{"formula": "tetragonal Ru4NiAl5", "sg": "P4/mmm", "xc": "r2SCAN-L", "electronic density of states near the Fermi level (within about 0.2 eV) [states/eV per atom]": 0.651}
{"formula": "tetragonal SrAgZnGe2", "sg": "I-4m2", "xc": "optPBE-vdW", "electronic density of states near the Fermi level (within about 0.2 eV) [states/eV per atom]": 0.240}
{"formula": "tetragonal TaNb2Rh3", "sg": "P4/mmm", "xc": "SG4", "electronic density of states near the Fermi level (within about 0.2 eV) [states/eV per atom]": 0.790}
{"formula": "tetragonal RhAg4", "sg": "I4/m", "case": "+2.4% [001] uniaxial strain", "xc": "r2SCAN meta-GGA", "electronic density of states near the Fermi level (within about 0.2 eV) [states/eV per atom]": 0.417, "E_strain [meV/atom]": 2.024, "longitudinal stress in uniaxial tension (+) or compression (−) [GPa]": 1.730}
{"formula": "tetragonal Pd5Zn2Cu", "sg": "I4/mmm", "xc": "r2SCAN+SOC", "remark": "doubtful", "electronic density of states near the Fermi level (within about 0.2 eV) [states/eV per atom]": 0.310}
{"formula": "orthorhombic ordered Mo0.5W1.5Ta", "sg": "Amm2", "xc": "DFT (PBEsol)", "electronic density of states near the Fermi level (within about 0.2 eV) [states/eV per atom]": 0.438, "G_VRH [GPa]": 120.8, "polycrystalline Young's modulus (Hill) [GPa]": 316.7, "intraband plasma frequency ωp (isotropic average) [eV]": 7.297, "orientationally averaged ρλ figure of merit [10⁻¹⁶ Ω m²]": 8.384, "VRH Poisson's ratio": 0.311}
{"formula": "rhombohedral Zr5Si", "sg": "R32", "case": "lattice parameters set to Ti5Si values", "xc": "DFT (PBEsol)", "electronic density of states near the Fermi level (within about 0.2 eV) [states/eV per atom]": 0.838}
{"formula": "hexagonal TiPdS2", "sg": "P-6m2", "xc": "LDA+SOC", "electronic density of states near the Fermi level (within about 0.2 eV) [states/eV per atom]": 0.703, "average Fermi velocity [10⁵ m/s]": 3.115}
{"formula": "triclinic W8NbMo", "sg": "P-1", "case": "-3% equibiaxial strain in (001)", "xc": "r2SCAN meta-GGA", "electronic density of states near the Fermi level (within about 0.2 eV) [states/eV per atom]": 0.412, "E_strain [meV/atom]": 48.81, "mean biaxial stress (tension positive) [GPa]": -17.15}
{"formula": "Mg4CuAg2", "sg": "R-3m", "xc": "rev-vdW-DF2", "electronic density of states near the Fermi level (within about 0.2 eV) [states/eV per atom]": 0.325}
{"formula": "beta-NiMn", "xc": "r2SCAN+rVV10", "electronic density of states near the Fermi level (within about 0.2 eV) [states/eV per atom]": 0.542, "average Fermi velocity [10⁵ m/s]": 4.114, "spin polarisation near the Fermi level [%]": -40.81, "largest single-site spin moment (m_max) [Bohr magnetons]": 3.856}
{"formula": "orthorhombic PrNiSi2", "sg": "Amm2", "xc": "DFT (PBEsol)", "electronic density of states near the Fermi level (within about 0.2 eV) [states/eV per atom]": 2.120, "average Fermi velocity [10⁵ m/s]": 0.953, "spin polarisation near the Fermi level [%]": 73.97, "largest single-site spin moment (m_max) [Bohr magnetons]": 1.997}
{"formula": "orthorhombic La4Cu3Ge", "sg": "Pmm2", "case": "+1.6% equibiaxial strain in (001)", "xc": "DFT-LDA", "electronic density of states near the Fermi level (within about 0.2 eV) [states/eV per atom]": 1.137}
{"formula": "hcp Ru", "sg": "P63/mmc", "case": "-1% uniaxial strain along [1-100]", "xc": "MS-PBEl", "electronic density of states near the Fermi level (within about 0.2 eV) [states/eV per atom]": 0.755, "average Fermi velocity [10⁵ m/s]": 6.778, "E_strain [meV/atom]": 2.510, "longitudinal stress in uniaxial tension (+) or compression (−) [GPa]": -5.802}
{"formula": "tetragonal MgZr2Ti", "sg": "P4/mmm", "xc": "HSE06 hybrid DFT", "electronic density of states near the Fermi level (within about 0.2 eV) [states/eV per atom]": 0.529, "average Fermi velocity [10⁵ m/s]": 3.136, "G_VRH [GPa]": 48.45, "polycrystalline Young's modulus (Hill) [GPa]": 120.0, "elastic tensor component C11 [GPa]": 161.6, "elastic tensor component C12 [GPa]": 35.28}
{"formula": "cubic CaLi2", "sg": "Fd-3m", "case": "lattice parameters set to CaAl2 values", "xc": "LDA (VWN)", "electronic density of states near the Fermi level (within about 0.2 eV) [states/eV per atom]": 0.875}
{"formula": "tetragonal InTiGa2", "sg": "P4/mmm", "xc": "r2SCAN meta-GGA", "electronic density of states near the Fermi level (within about 0.2 eV) [states/eV per atom]": 0.576, "average Fermi velocity [10⁵ m/s]": 5.501}
{"formula": "tetragonal ZnAg", "sg": "I41/amd", "xc": "HSE06 hybrid DFT", "electronic density of states near the Fermi level (within about 0.2 eV) [states/eV per atom]": 0.225, "average Fermi velocity [10⁵ m/s]": 13.43}
{"formula": "SrCaSi4", "sg": "P-3m1", "xc": "r2SCAN meta-GGA", "electronic density of states near the Fermi level (within about 0.2 eV) [states/eV per atom]": 0.162, "intraband plasma frequency ωp (isotropic average) [eV]": 2.948, "in-plane Drude plasma frequency [eV]": 3.195, "orientationally averaged ρλ figure of merit [10⁻¹⁶ Ω m²]": 39.76, "basal-plane ρλ [10⁻¹⁶ Ω m²]": 33.82, "c-axis resistivity–mean free path product [10⁻¹⁶ Ω m²]": 61.29}
{"formula": "cubic Zr3FeO", "sg": "Pm-3m", "case": "lattice parameters set to Zr3TiO values", "xc": "SCAN+rVV10", "electronic density of states near the Fermi level (within about 0.2 eV) [states/eV per atom]": 0.886, "spin polarisation near the Fermi level [%]": -42.65, "largest single-site spin moment (m_max) [Bohr magnetons]": 3.020}
{"formula": "tetragonal WPt2Ni", "sg": "I-4m2", "xc": "DFT (PBEsol)", "electronic density of states near the Fermi level (within about 0.2 eV) [states/eV per atom]": 0.661, "average Fermi velocity [10⁵ m/s]": 3.949, "G_VRH [GPa]": 115.8, "polycrystalline Young's modulus (Hill) [GPa]": 308.0, "elastic tensor component C11 [GPa]": 402.8, "elastic tensor component C12 [GPa]": 273.4}
{"formula": "cubic Co3Al", "sg": "Fm-3m", "xc": "DFT (PBEsol)", "electronic density of states near the Fermi level (within about 0.2 eV) [states/eV per atom]": 1.171, "average Fermi velocity [10⁵ m/s]": 2.223, "spin polarisation near the Fermi level [%]": -63.70, "largest single-site spin moment (m_max) [Bohr magnetons]": 1.714}
{"formula": "trigonal HfSnSe3Te", "sg": "P3m1", "xc": "DFT-LDA", "electronic density of states near the Fermi level (within about 0.2 eV) [states/eV per atom]": 0.129}
{"formula": "tetragonal Y2AgO2", "sg": "I4/mmm", "xc": "HSE06 hybrid DFT", "electronic density of states near the Fermi level (within about 0.2 eV) [states/eV per atom]": 0.148, "G_VRH [GPa]": 37.92, "polycrystalline Young's modulus (Hill) [GPa]": 98.12, "elastic tensor component C11 [GPa]": 151.8, "elastic tensor component C12 [GPa]": 69.79, "elastic tensor component C13 [GPa]": 40.22}